B in place of one Rh atom 3.3 Å below the Si-terminated MnP-type RhSi(011) surface, axes b < a < c, B relaxes off the site
functional: r²SCAN+rVV10 on rescaled rev-vdW-DF2 geometries
remark: the same calculation in rev-vdW-DF2 missed its lab check on pure metals
ΔE_sub (B from BH₃(g) − 3/2 H₂(g), Rh to Rh(s)): 2.69 eV

amorphous Ga-Zn-O with Ga:Zn = 1:5, Zn atom (bonded to 4 O; 3.88 Å from the defect) at an O vacancy (charge +2; the missing O was bonded to 1 Ga and 3 Zn; nearest metals Zn at 2.3 Å, Zn at 2.4 Å, Ga at 2.7 Å, Zn at 2.7 Å and Zn at 3.2 Å)
functional: LAK on r²SCAN geometries
remark: such values missed their lab check; a learned potential made the glass
C_Q (e²qQ/h) of ⁶⁷Zn: -21.8 MHz

Ir(MeCp)(chd) adsorbed on Ir(111) precovered with 5.6 NH per nm², 1.61 nm² cell, chd: 1,3-cyclohexadiene
functional: r²SCAN+rVV10//rev-vdW-DF2
remark: the same calculation in rev-vdW-DF2 missed its lab check on clean surfaces; the layer has a lower arrangement that the search missed; the search may have missed a lower arrangement of the layer
adsorption energy E_ads (negative = bound): -1.21 eV

amorphous Al2O3 with 7.2 OH per nm², pyridine adsorbed, 1.11 nm² cell, gas at 10 Pa
functional: transition-state theory on r²SCAN+rVV10
remark: not checked against measurements; includes a surface proton's move; one patch of a glass that a learned potential made; the slab has a lower form
lg θeq for molecular adsorption at 250 °C, with no reactions considered: -0.2

(2×1)-reconstructed Si₀.₅Ge₀.₅(100) surface with each dimer atom terminated by one hydrogen atom, etch step (*Si)2SiF2 + HF(g) → (*Si)SiF3 + *SiH (HF breaking the Si-Si back bond; once the site has reacted with 1 HF), Si site with initial bond lengths Si–F 1.60 and 1.61 Å, Si–Si 2.34 and 2.35 Å, cleavage of the 2.35 Å bond, 1.22 nm² surface cell
functional: HSE06-D3(BJ)//r²SCAN+rVV10
remark: its k-points omit Γ, so the gap may be too wide; one random arrangement of the alloy
calculated initial thin-slab band gap including surface states: 2.11 eV
vacuum-referenced highest occupied eigenvalue of the slab prior to the step: -5.45 eV
slab LUMO energy vs. vacuum before the reaction step: -3.34 eV
calculated thin-slab bandgap (transition state, surface states included): 1.99 eV
calculated electronic band gap of the product-adsorbed thin slab, with surface states included: 2.21 eV

bare TiN(100) surface, reaction Mo(MeCp)(CO)2(NO) → O* + C8H7MoNO2* (Mo(MeCp)(CO)2(NO) = dicarbonyl(methylcyclopentadienyl)(nitrosyl)molybdenum) at a full inhibitor layer of bis(dimethylamino)dimethylsilane (bound by SiMe2(NMe2)2 → SiC4H12N* + C2H6N*; 1.1 per nm²), less one molecule per cell,, 1.78 nm² periodic slab model
functional: optB88-vdW//r²SCAN+rVV10
remark: not checked against measurements; its electronic state is in doubt
energy of the adsorbed products relative to the separated reactants: -3.33 eV

bare CoSi2(111), ending in a Si-Co-Si trilayer, N atom (bonded to 2 C and Zr) of intact adsorbed Zr(NMe2)4, coverage 0.91 per nm²
functional: r²SCAN ΔSCF on r²SCAN+rVV10 geometries
remark: its lab check passed, but had no case like this; the hole is probably overscreened in this small cell
N 1s binding energy (referenced to the Fermi level, calibrated to one measured line): 398.05 eV

amorphous In-Zn oxide (In:Zn = 1:1), Zn atom (bonded to 4 O; 3.84 Å from the defect) at interstitial H (charge -1; as H on metal; nearest metals Zn at 1.7 Å, In at 1.8 Å, In at 3.1 Å, Zn at 3.1 Å and In at 3.3 Å)
functional: r2SCAN
remark: not checked against measurements; a learned potential made the glass; usually not the lowest form at this charge; includes a lasting rearrangement of the glass; without the cell's charged background, about 0.2 eV higher per unit of positive charge; with the core hole its sign may differ
initial-state Zn 1s binding energy relative to the average for zinc in the defect-free film: -0.08 eV
Zn 1s binding energy shift in the initial-state approximation, relative to the same atom without the defect: 0.10 eV

Si dangling bond bonded to two Si atoms and one Ge atom near the interface of a HfO₂/SiO₂ gate stack on strained Si₀.₅Ge₀.₅(001), Si₀.₅Ge₀.₅ at the in-plane lattice constant of Si, 0.6 Å into the Si0.5Ge0.5 from interface 4, the lower (001) face of Si0.5Ge0.5 against SiO2, total charge 0, reaction: Si• + H2 → Si-H + H
functional: r²SCAN+rVV10
remark: one path at one site in one model; the released atom ends up bonded, not free; the products have a lower arrangement; the same calculation in HSE06 missed its lab check
relative energy of the final state (zero: separated neutral dangling bond and H₂ gas molecule): 0.41 eV

amorphous Si3N4 with 4.3 NH2 and 4.3 NH per nm², bis(ethylcyclopentadienyl)ruthenium adsorbed on a full inhibitor layer of acetic acid (bound by AcOH + NH2* → C2H3O2* + NH3; 4.3 per nm²), 1.16 nm² cell
functional: r²SCAN+rVV10
remark: not checked against measurements; one patch of a glass that a learned potential made; the slab has a lower form
molecular adsorption energy (negative if bound): -0.85 eV

non-crystalline InGaZnO₄ formed by cooling at 3 kelvin per picosecond, O atom (bonded to 1 In, 1 Ga and 1 Zn; 3.84 Å from the defect) at interstitial H (charge +1; as a hydroxyl; nearest metals In at 2.5 Å, In at 2.7 Å, In at 2.7 Å, Zn at 2.7 Å and Ga at 2.7 Å)
functional: HSE06 on r²SCAN geometries
remark: such values missed their lab check; a learned potential made the glass
¹⁷O quadrupole coupling C_Q (eQV_zz/h): 5.53 MHz

the gas-phase ion-pair formation e⁻ + HNEt2 → CH3CHNHCH2CH3⁺ + H⁻ + e⁻, parent molecule: diethylamine
functional: B2GP-PLYP-D3(BJ)//ωB97X-D3(BJ)
remark: not checked against measurements
0 K thermochemical threshold energy: 8.43 eV

isolated slab with 6 metal-atom layers built from bulk P42/nmc Hf₀.₅Zr₀.₅O₂ in the (001) orientation, clean (1×2) surface unit cell, Hf planes alternating with Zr planes, indexed to a 3.6 × 3.6 × 5.2 Å bulk cell
functional: r²SCAN on r²SCAN+rVV10 geometries
remark: not checked against measurements; it may have no barrier to the lower form; only metastable
surface energy γ (mean of both faces): 1.43 J m-2
energy measured from that of the bulk P21/c monoclinic structure: 494.0 meV per cation
unsigned vacuum potential jump ΔV_vac between opposite faces: 0.00 eV

all-amorphous Al₂O₃-on-InGaZnO₄ stack, O atom (bonded to 1 Ga at 1.81 Å, 1 Zn at 1.88 Å and 1 In at 2.16 Å; 1.7 Å into the amorphous InGaZnO4 from the interface) in a stack
functional: HSE06
remark: one small model of the interface
IAO partial charge on O in the ground state: -0.97 e

a Si dangling bond (backed by three C) with added H near the interface of Al2O3 on 4H-SiC(0001), 0.9 Å into the 4H-SiC from interface 1, the Si face, (0001), of 4H-SiC against Al2O3
functional: HSE06
remark: one site in one model; a lower structure may be missing; this method missed its lab check
binding energy (positive if bound) relative to interstitial H 4.8 Å into the 4H-SiC (Fermi level at the VBM of 4H-SiC): 0.56 eV
binding energy (positive if bound) relative to interstitial H 4.8 Å into the 4H-SiC (Fermi level at mid-gap of 4H-SiC): 3.69 eV
binding energy (positive if bound) relative to interstitial H 4.8 Å into the 4H-SiC (Fermi level at the CBM of 4H-SiC): 2.04 eV

substitutional Sb on Si sites at the (113) twin boundary of C54-TiSi₂, area per solute 0.72 nm², axis convention a < b < c
functional: RPBE
remark: not checked against measurements
minimum segregation energy over all sites, relative to a substitutional site in bulk TiSi₂ (negative if bound): -0.82 eV

homoepitaxial Ru adatom at the A step of Ru(0001) (square microfacet, Sn in every third edge site)
functional: RPBE
remark: the same calculation in r2SCAN+rVV10 missed its lab check on barriers; the adatom is metastable, as it's lower once it enters or rearranges the surface; functionals disagree on its spin; the added element's arrangement is assumed
Ed on the upper terrace (hop mechanism): 0.718 eV
Ea for hopping along the step foot: 1.350 eV
E_hop for descent over the step (from the upper edge): 0.841 eV
Schwoebel barrier for hopping over the step edge (descent saddle less terrace saddle): 0.380 eV
step-descent barrier by exchange, from the upper step edge: 0.441 eV
Ehrlich-Schwoebel (ES) barrier, exchange mechanism, as descent saddle minus terrace saddle: -0.019 eV

O vacancy with 2 added H atoms near the amorphous HfO₂/amorphous InGaZnO₄ interface, depth in a-InGaZnO₄ = 6.3 Å, relative to interface 1
functional: r2SCAN
remark: one site in one model; a nearby site is lower; a lower state of another sort isn't counted; a lower structure may be missing; the passivant doesn't stay bonded at the defect; includes a wider rearrangement of the stack; not checked against measurements
E_bind(2 H) referenced to free atoms, positive for binding, q = +2 for both initial and final states: 5.68 eV
binding energy against dissociation into 2 free H atoms (positive = bound), at EF = EV of amorphous InGaZnO₄: 9.02 eV
Eb relative to 2 free H atoms (positive if bound), EF at midgap of a-InGaZnO₄: 7.51 eV
binding energy against dissociation into 2 free H atoms (positive = bound), at EF = EC of amorphous InGaZnO₄: 6.00 eV

aqueous cleavage of the Si-O bond of Si(OSiH3)2(OH)-OSiH3 (a cluster model of SiO2) by water (helped by acetic acid), 3 additional explicit water molecules, 1 M etchant, associative mechanism
functional: LC-ωPBE-D3(BJ)/SMD//B3LYP-D4
remark: this method missed its lab check; the change with temperature is unreliable
log10 of the pseudo-first-order Eyring rate constant per bond in s⁻¹ at 80 °C and 1 mol/L etchant: -1.0

F + Ta system (two neutral atoms in free space), lowest electronic state found, unrestricted calculation
functional: scalar-relativistic LDA
remark: unlike r2SCAN's
Nα − Nβ at R = 1.5 Å: 2

Si self-diffusion along the Σ5 (210)[001] symmetric tilt grain boundary in diamond-cubic Si, charge 0
functional: PBEsol
remark: not checked against measurements
energy of formation of a Si vacancy: 1.91 eV
Si self-interstitial atom formation energy: 2.09 eV

gaseous TaCl2(OMe), name: dichloro(methoxo)tantalum
functional: ωB97X-D3(BJ)
vibrational zero-point energy: 1.202 eV
smallest harmonic wavenumber: 44 cm-1
highest harmonic vibrational frequency: 3158 cm-1

the gas-phase reaction SiBr(NMe2)3 → Si(NMe2)3 + Br
functional: a collision-limit estimate on r²SCAN-D4//PBE0-D3(BJ)
remark: not checked against measurements
log10 of an upper bound on the high-pressure rate constant in s⁻¹ at 200 °C: -28.2
log10 of an upper bound on the high-pressure rate constant in s⁻¹ at 300 °C: -20.4
log10 of an upper bound on the high-pressure rate constant in s⁻¹ at 400 °C: -14.9

an O vacancy in amorphous In-Ga-Zn oxide (In:Ga:Zn = 1:3:2), 168-atom sample no. 1
functional: r2SCAN
remark: a learned potential made the glass; not checked against measurements
arithmetic mean of the locally relaxed energies at all O sites, relative to the lowest-energy form found, at charge +2: 1.65 eV
σ(E) across all O sites, charge state +2, local relaxation only: 0.69 eV